At the r²SCAN level, low-temperature LaIr<sub>2</sub>Si<sub>2</sub> shows a calculated density of 10.88 g cm⁻³ and an electronic density of states at the Fermi level N(E<sub>F</sub>) of 0.31 per eV per atom.

At the r²SCAN+rVV10 level, Na2Ta3O6 (P-62m) shows a volume per atom of 11.8 A^3/atom.

According to isotropic Eliashberg theory in PBEsol, LuGa<sub>2</sub> (Imma, #74) has an isotropic Migdal–Eliashberg critical temperature of 0.2 K.

According to r²SCAN+rVV10, Na5AuSb2 (R-3m) has a theoretical Kane energy at the minimum direct band gap of 0.01 eV and a theoretical offset of the absorption edge above E<sub>g</sub> of 0.85 eV.

At the rev-vdW-DF2 level, BaAlGe (P-6m2, #187) shows a calculated density of 4.67 g cm⁻³ and an electronic density of states at the Fermi level N(E<sub>F</sub>) of 0.54 per eV per atom.

At the r²SCAN level, Be$_2$PtRu (Fm$\bar{3}$m, cubic) shows a total solar absorptance of a smooth, flat surface of 28 %, a LSPR quality factor −ε′/ε″ (λ = 633 nm) of 0.90, a spectral reflectance at 633 nm of 64 %, a visible light transmittance of a film 10 nm thick of 45 %, a reflectance difference between polarizations at 633 nm of 0 points and an ω<sub>p</sub>,mid/ω<sub>p</sub>,max (principal values) of 1.

According to r²SCAN+rVV10, SiPCl (P3m1, #156) has a volume per atom of 22.5 A^3/atom.

According to phonons at Γ and the response to a field (r²SCAN+rVV10), NbCl4 (C2/m) has a DC dielectric constant specified in the AMSET settings of 7.2 and an effective energy of the polar optical phonons of 30 meV.